Calculated properties

| compound | symmetry | system | theory | remark | result |
|---|---|---|---|---|---|
| monoclinic Ge2SO3 | P21 | - | r2SCAN | doubtful: two programs disagree under PBEsol | mean NN distance 1.821 angstrom; mean interatomic distance between oxygen and its 2 nearest neighbouring atoms 1.754 angstrom |
| tetragonal TlO | I4/mmm | cell parameters taken from InO | r2SCAN | - | mean NN distance 2.232 angstrom; average distance from the Tl site to its 4 nearest neighbors 2.232 angstrom |
| LuBrI2 | P21/m | +1.5% biaxial strain in the (010) plane, other dimensions held | r²SCAN+D3(BJ) | - | mean NN distance 2.937 angstrom; minimum first-shell distance around I 2.995 angstrom; maximum first-shell bond length around iodine 3.030 angstrom |
| MgInAlSe4 | I-4 | +1.5% biaxial strain in the (110) plane, other dimensions held | r2SCAN | - | mean NN distance 2.462 angstrom; minimum first-shell distance around In 2.612 angstrom; maximum first-shell bond length around indium 2.618 angstrom |
| Li2SrTiO4 | I-42m | on the lattice of Li2BaTiO4 | r2SCAN | - | mean NN distance 1.996 angstrom; average distance from the Sr site to its 8 nearest neighbors 2.759 angstrom |
| Ra2CdSeO6 | Fm-3m | on the lattice of Ra2ZnSeO6 | r2SCAN | - | mean NN distance 2.071 angstrom; average distance from the Cd site to its 6 nearest neighbors 2.252 angstrom |
| orthorhombic Zr2Si3C5 | Imm2 | cell parameters taken from Ti2Si3C5 | PBEsol | - | mean NN distance 1.887 angstrom; average distance from the Zr site to its 4 nearest neighbors 2.109 angstrom |
| tetragonal SnSSe | I41md | +1.5% axial strain along [110] at fixed cross-section | r2SCAN | - | mean NN distance 2.628 angstrom; minimum first-shell distance around S 2.595 angstrom; maximum first-shell bond length around sulfur 2.614 angstrom |